slab model of the antipolar orthorhombic Pbca ZrO₂ (210) surface (free-standing, 12 cation layers), Miller indices referred to a 10.1 × 5.3 × 5.1 Å cell, clean surface | one-shot HSE06 on r2SCAN+rVV10 orbitals and geometries (remark: this method missed its lab check; the k-mesh can miss a band edge) | ionisation energy (from the bulk band edge, mean of both faces): 7.01 eV
vacuum-separated Hf₀.₅Zr₀.₅O₂ (011) slab containing 8 cation layers and constructed from the monoclinic structure (space group P21/c), Hf and Zr planes interleaved one by one, top and bottom faces each gaining 1 O as peroxide per 38 Å² cell | one-shot HSE06 on r2SCAN+rVV10 orbitals and geometries (remark: not checked against measurements; the k-mesh can miss a band edge) | ionisation energy (face with the higher vacuum level): 7.94 eV | ionisation energy (face with the lower vacuum level): 7.80 eV | electron affinity (face with the higher vacuum level): 2.78 eV | electron affinity (face with the lower vacuum level): 2.63 eV | calculated band gap (counting any surface states): 5.17 eV
vacuum-separated Hf₀.₅Zr₀.₅O₂ (001) slab containing 6 cation planes and constructed from the non-centrosymmetric orthorhombic structure (space group Pca2_1), polar axis c, Hf and Zr in alternate planes, 1×2 cell, with 2 × (OH⁻ added on the positive face and H⁺ added on the negative face), doped with 1 Ta for Hf and 1 N for O per 53 Å² cell, dopants in the outermost cation layer at the polarization's positive face | one-shot HSE06 on r2SCAN+rVV10 orbitals and geometries (remark: not checked against measurements; includes a lasting rearrangement of the host; sensitive to the arrangement of H; the k-mesh can miss a band edge) | ionisation energy (polarization's positive face): 7.20 eV | ionisation energy (polarization's negative face): 6.68 eV | electron affinity (polarization's positive face): 2.05 eV | electron affinity (polarization's negative face): 1.53 eV | calculated band gap (counting any surface states): 5.15 eV
vacuum-separated ZrO₂ (001) slab containing 6 cation planes and constructed from the non-centrosymmetric orthorhombic structure (space group Pca2_1), polar axis: c, cell: 1x2 (53 Å²), adsorbates per cell: 2 each of OH⁻ (positive face) and H⁺ (negative face), dopants per cell: 1 Mg on Zr sites (middle layers), O vacancies per cell: 1 | r2SCAN+rVV10 (remark: not checked against measurements; the doped film is only metastable; sensitive to the arrangement of H; the k-mesh can miss a band edge) | ionisation energy (polarization's positive face): 6.61 eV | ionisation energy (polarization's negative face): 7.08 eV | electron affinity (polarization's positive face): 2.57 eV | electron affinity (polarization's negative face): 3.05 eV | calculated band gap (counting any surface states): 4.03 eV
a free-standing (110) film of 6 cation layers cut from rutile (P42/mnm) TiO2, 2×1 cell, bare, doped with 1 Hf for Ti per 38 Å² cell, dopants in the outermost cation layer | one-shot HSE06 on r2SCAN+rVV10 orbitals and geometries (remark: not checked against measurements; the k-mesh can miss a band edge) | ionisation energy (face near the dopants): 8.54 eV | ionisation energy (far face): 8.33 eV
free-standing TiO₂(001) thin film (rutile, P42/mnm, 10 cation layers), 2×2 (84 Å²), 2×[O ⟶ 2 Cl] on each face | one-shot HSE06 on r2SCAN+rVV10 orbitals and geometries (remark: this method missed its lab check; the k-mesh can miss a band edge) | ionisation energy (from the bulk band edge, mean of both faces): 8.81 eV
a free-standing (-111) film of 6 cation layers cut from monoclinic (P21/c) ZrO2, bare, doped with 2 Sc for Zr and 1 O vacancy per 44 Å² cell, dopants in the middle layers | one-shot HSE06 on r2SCAN+rVV10 orbitals and geometries (remark: not checked against measurements; the k-mesh can miss a band edge) | ionisation energy (face with the higher vacuum level): 7.60 eV | ionisation energy (face with the lower vacuum level): 7.48 eV | electron affinity (face with the higher vacuum level): 2.62 eV | electron affinity (face with the lower vacuum level): 2.50 eV | calculated band gap (counting any surface states): 4.98 eV
a free-standing (210) film of 8 cation layers cut from antipolar orthorhombic (Pbca) HfO2, indexed on a 10.0 × 5.2 × 5.0 Å cell, with 6 H2O taken up on each face per 73 Å² cell | r2SCAN+rVV10 (remark: the same calculation in HSE06 missed its lab check; sensitive to the arrangement of H; the k-mesh can miss a band edge) | ionisation energy (from the bulk band edge, mean of both faces): 6.38 eV
vacuum-separated Hf₀.₅Zr₀.₅O₂ (111) slab containing 6 cation planes and constructed from the non-centrosymmetric orthorhombic structure (space group Pca2_1), polar axis c, Hf and Zr in alternate planes, 1×2 cell, with 2 × (OH⁻ added on the positive face and H⁺ added on the negative face), doped with 1 Si for Hf per 91 Å² cell, dopants in the outermost cation layer at the polarization's negative face | r2SCAN+rVV10 (remark: not checked against measurements; sensitive to the arrangement of H; the k-mesh can miss a band edge) | ionisation energy (polarization's positive face): 6.58 eV | ionisation energy (polarization's negative face): 6.25 eV | electron affinity (polarization's positive face): 2.50 eV | electron affinity (polarization's negative face): 2.17 eV | calculated band gap (counting any surface states): 4.08 eV
vacuum-separated Hf₀.₅Zr₀.₅O₂ (100) slab containing 6 cation planes and constructed from the non-centrosymmetric orthorhombic structure (space group Pca2_1), P along the c axis, layer-ordered Hf/Zr with one cation species per plane, (1×2) in-plane cell, bare surfaces, 1 Be on Hf sites and 1 O vacancy per 51 Å², dopants at the film centre | one-shot HSE06 on r2SCAN+rVV10 orbitals and geometries (remark: not checked against measurements; the doped film is only metastable; the k-mesh can miss a band edge) | ionisation energy (face with the higher vacuum level before doping): 8.36 eV | ionisation energy (face with the lower vacuum level before doping): 7.55 eV | electron affinity (face with the higher vacuum level before doping): 3.90 eV | electron affinity (face with the lower vacuum level before doping): 3.09 eV | calculated band gap (counting any surface states): 4.46 eV
a free-standing (001) film of 6 cation layers cut from monoclinic (P21/c) ZrO2, 2×1 cell, bare, doped with 1 Ti for Zr per 54 Å² cell, dopants in the middle layers | r2SCAN+rVV10 (remark: not checked against measurements; the k-mesh can miss a band edge) | ionisation energy (face with the higher vacuum level): 8.17 eV | ionisation energy (face with the lower vacuum level): 8.11 eV | electron affinity (face with the higher vacuum level): 4.55 eV | electron affinity (face with the lower vacuum level): 4.49 eV | calculated band gap (counting any surface states): 3.62 eV
unsupported w-AlN(101̄0) film (P6_3mc, 6 cation layers), unpassivated slab, 3×2 in-plane supercell, 1 Sc in place of Al per 92 Å², dopants mid-slab | r2SCAN+rVV10 (remark: not checked against measurements; the k-mesh can miss a band edge) | ionisation energy (face with the higher vacuum level): 5.85 eV | ionisation energy (face with the lower vacuum level): 5.82 eV | electron affinity (face with the higher vacuum level): 2.65 eV | electron affinity (face with the lower vacuum level): 2.62 eV | calculated band gap (counting any surface states): 3.20 eV
free-standing GeO₂(101) thin film (rutile, P42/mnm, 6 cation layers), 2×1 (46 Å²), 1×[O ⟶ 2 Cl] on each face | r2SCAN+rVV10 (remark: not checked against measurements; the k-mesh can miss a band edge) | ionisation energy (face with the higher vacuum level): 8.01 eV | ionisation energy (face with the lower vacuum level): 7.97 eV | electron affinity (face with the higher vacuum level): 5.88 eV | electron affinity (face with the lower vacuum level): 5.84 eV | calculated band gap (counting any surface states): 2.13 eV
free-standing (0001) film of 4 cation layers cut from hexagonal (P-3m1) La₂O₃, ε∥ = -2% (biaxial), both faces clean, (hkl) in the 3.9 × 3.9 × 6.1 Å setting | one-shot HSE06 on r2SCAN+rVV10 orbitals and geometries (remark: this method missed its lab check; the k-mesh can miss a band edge) | ionisation energy (from the bulk band edge, mean of both faces): 6.67 eV
vacuum-separated HfO₂ (001) slab containing 6 cation layers and constructed from the monoclinic structure (space group P21/c), 2 Sm_Hf and 1 V_O in a bare 2×1 cell of 53 Å², dopants in the first subsurface cation layer | one-shot HSE06 on r2SCAN+rVV10 orbitals and geometries (remark: not checked against measurements; includes a move of the O vacancy to the surface; the k-mesh can miss a band edge; 4f levels left out) | ionisation energy (face near the dopants): 7.06 eV | ionisation energy (far face): 8.18 eV | electron affinity (face near the dopants): 2.52 eV | electron affinity (far face): 3.64 eV | calculated band gap (counting any surface states): 4.54 eV
free-standing SnO₂(110) thin film (rutile, P42/mnm, 6 cation layers), dopants in the surface cation layer: 1 Ge for Sn in a bare 2×1 cell of 43 Å² | one-shot HSE06 on r2SCAN+rVV10 orbitals and geometries (remark: not checked against measurements; the k-mesh can miss a band edge) | ionisation energy (face near the dopants): 8.62 eV | ionisation energy (far face): 8.41 eV | electron affinity (face near the dopants): 6.58 eV | electron affinity (far face): 6.36 eV | calculated band gap (counting any surface states): 2.05 eV